Simulation summary

ordered NbS1.25Te0.75 (space group Cm) by PBE+D3(BJ) => avg. distance from Nb to its 3 NNs 2.449 Å
Ta2NbCN2 (space group Amm2) by DFT-PBE => avg. distance from Nb to its 3 NNs 2.067 Å
Ta4Nb2N3 (space group C2/m) by DFT-PBE => avg. distance from Nb to its 3 NNs 2.175 Å, avg. distance from Ta to its 3 NNs 2.162 Å